First-principles data

When BaAs2Sb (C2/m) is calculated with DFT-r2SCAN, the wavenumber of the lowest-lying optical phonon at the Brillouin zone centre (negative if imaginary) is 21.74 cm-1.
When TaRuNiCu (Pmmm) (-0.8% biaxial strain in the (001) plane) is calculated with HISS, the wavenumber of the lowest-lying optical phonon at the Brillouin zone centre (negative if imaginary) is 125.7 cm-1.
We ran rVV10 on BFCl2 (Cmcm) (P = 3 GPa) and found that its wavenumber of the lowest-lying optical phonon at the Brillouin zone centre (negative if imaginary) is 59.54 cm-1.
We ran HISS on Ti3AuN (Pm-3m) (+3% biaxial strain in the (001) plane, other dimensions held) (remark: doubtful: the cells may be in different spin or electronic states, so their differences needn't come from the stated change) and found that its wavenumber of the lowest-lying optical phonon at the Brillouin zone centre (negative if imaginary) is 118.1 cm-1.
When Al3Cu2W3 (P3m1) is calculated with DFT-PBEsol, the wavenumber of the lowest-lying optical phonon at the Brillouin zone centre (negative if imaginary) is 91.90 cm-1, the ρ_ph(300 K) in the ab plane is 69.45 μΩ cm, the phonon-limited electrical resistivity ρ_c at 300 K is 175.3 μΩ cm, the λ_ep is 0.749 and the electron mean free path (EMFP) at 300 K is 2.352 nm.
When Pd4Mo (R-3m) is calculated with SevenNet-0 (machine-learned potential), the wavenumber of the lowest-lying optical phonon at the Brillouin zone centre (negative if imaginary) is 49.92 cm-1.
When 1T-hafnium disulfide (under uniaxial strain of +2.4% in the [1-100] direction) is calculated with r²SCAN+D3(BJ), the wavenumber of the lowest-lying optical phonon at the Brillouin zone centre (negative if imaginary) is 151.1 cm-1, the orientation-averaged phonon thermal conductivity at 300 K is 12.86 W/mK, the phonon thermal conductivity perpendicular to the c-axis at 300 K is 17.74 W/mK, the lattice thermal conductivity κ_L along c at 300 K is 3.088 W/mK and the direction-averaged lattice contribution to the thermal conductivity at 300 K with every element isotopically pure is 12.94 W/mK.
When Pb2Ge3SeTe4 (Imm2) is calculated with DFT-r2SCAN, the wavenumber of the lowest-lying optical phonon at the Brillouin zone centre (negative if imaginary) is -78.46 cm-1.